Calculated properties

initially bare Al(111), after adsorbing 4.8 O per nm², 0.83 nm² cell / RPBE//r2SCAN+rVV10 (remark: r2SCAN+rVV10 missed its lab check on level shifts) / Φ 4.00 eV / shift in work function (ΔΦ) caused by the surface modification -0.02 eV
adlayer of hfac on Cu(111), 1.41 nm² cell, hfac: hexafluoroacetylacetonate / rev-vdW-DF2 (remark: a forced packing, past saturation) / work function of the adsorbate-covered surface at 4.3 per nm² 6.86 eV / average QTAIM (Bader) charge per adsorbate at 4.3 nm⁻² -0.70 e
N(CH3)2 adlayer on Al-terminated Al3Ta(110), 1.4 nm² surface supercell / rev-vdW-DF2 / work function of the adsorbate-covered surface at 2.9 per nm² 3.22 eV / average QTAIM (Bader) charge per adsorbate at 2.9 nm⁻² -0.94 e / work function of the adsorbate-covered surface at 3.6 per nm² 3.10 eV / average QTAIM (Bader) charge per adsorbate at 3.6 nm⁻² -0.94 e / work function of the adsorbate-covered surface at 4.3 per nm² 3.00 eV / average QTAIM (Bader) charge per adsorbate at 4.3 nm⁻² -0.94 e
overlayer of OH on the TiSi2(131) slab terminated by both Si and Ti atoms (Strukturbericht C54, bulk axes a < b < c), 1.11 nm² surface supercell / rev-vdW-DF2 / work function of the adsorbate-covered surface at 8.1 per nm² 3.90 eV / average QTAIM (Bader) charge per adsorbate at 8.1 nm⁻² -0.73 e / work function of the adsorbate-covered surface at 10.9 per nm² 3.80 eV / average QTAIM (Bader) charge per adsorbate at 10.9 nm⁻² -0.75 e
IrAl(110) (Al/Ir-terminated) with an acac adlayer, 1.02 nm² cell, acac: acetylacetonate / rev-vdW-DF2 (remark: the surface itself rearranges) / work function of the adsorbate-covered surface at 2.9 per nm² 3.43 eV / average QTAIM (Bader) charge per adsorbate at 2.9 nm⁻² -1.53 e
Si adatom layer on NiSi(111) terminated by both Ni and Si atoms, 1.16 nm² surface supercell / rev-vdW-DF2 (remark: lies above a mixture of thinner and denser layers in rev-vdW-DF2) / work function of the adsorbate-covered surface at 10.4 per nm² 4.71 eV / average QTAIM (Bader) charge per adsorbate at 10.4 nm⁻² 0.08 e
initially bare Ir(111), after adsorbing 15.7 Br per nm², 0.76 nm² cell / r2SCAN+rVV10 (remark: a rebuilt layer, which a real surface needn't reach; this method missed its lab check on level shifts) / Φ 6.66 eV / shift in work function (ΔΦ) caused by the surface modification 1.01 eV
Pt(111) + 7.5 Cl/nm² (adsorbed on the bare surface), surface unit cell of 0.80 nm² / r2SCAN+rVV10 (remark: r2SCAN+rVV10's magnetism here may be an artefact; this method missed its lab check on level shifts) / Φ 5.95 eV / shift in work function (ΔΦ) caused by the surface modification 0.16 eV
an adlayer of WCp on W(110), 1.14 nm² cell / rev-vdW-DF2 / work function of the adsorbate-covered surface at 0.9 per nm² 4.51 eV / average QTAIM (Bader) charge per adsorbate at 0.9 nm⁻² 0.06 e / work function of the adsorbate-covered surface at 3.5 per nm² 3.51 eV / average QTAIM (Bader) charge per adsorbate at 3.5 nm⁻² -0.28 e / work function of the adsorbate-covered surface at 5.3 per nm² 3.67 eV / average QTAIM (Bader) charge per adsorbate at 5.3 nm⁻² -0.35 e
Os (#194), unsupported nanowire of diameter 1 nm with its axis along [0001], made, 24 atoms per unit cell / r2SCAN meta-GGA (remark: this method missed its lab check on elements' work functions; magnetic here, unlike the bulk, perhaps spuriously) / work function Φ 4.94 eV
Co (Fm-3m), free-standing 0.73 nm thick (110) film, 6 atomic layers / r2SCAN on rescaled PBEsol geometries (remark: this method missed its lab check on elements' work functions) / work function Φ 4.53 eV
Ru(10-10) + 6.5 O/nm² (adsorbed on the bare surface), surface unit cell of 0.92 nm² / r2SCAN+rVV10 (remark: r2SCAN+rVV10's magnetism here may be an artefact; this method missed its lab check on level shifts) / Φ 5.68 eV / shift in work function (ΔΦ) caused by the surface modification 0.82 eV
pseudomorphic Ag film on Fe(100), 2 ML coverage / r2SCAN+rVV10 / Φ 4.31 eV / minimum interatomic distance between the first monolayer and substrate Fe 2.76 Å / Bader charge per atom in the first layer -0.17 e / magnitude of the Hirshfeld spin population N↑ − N↓ per atom in the top layer 0.00 μB / d-band center of the top layer relative to the Fermi level -4.38 eV
NiAl (#221), isolated 1.07 nm thick (111) slab, 13 atomic planes, Al termination on each side, ordered Cl adsorption on the top surface at 7.1 atoms nm⁻² / PBEsol on rescaled r2SCAN geometries (remark: this method missed its lab check on elements' work functions) / work function Φ averaged over both faces 5.35 eV
PtSi (Pnma), free-standing 1.19 nm thick (001) film, 16 atomic layers, both faces Si-terminated and cut 0.66 Å above the next Pt layer / r2SCAN meta-GGA (remark: this method missed its lab check on elements' work functions) / work function Φ 4.82 eV
an adlayer of atomic Cl on Hf/N-terminated HfN(100), 1.03 nm² cell / rev-vdW-DF2 (remark: the surface itself rearranges; at best metastable in rev-vdW-DF2; a forced packing, past saturation; the program warned about an electronic state) / work function of the adsorbate-covered surface at 12.7 per nm² 5.65 eV / average QTAIM (Bader) charge per adsorbate at 12.7 nm⁻² -0.54 e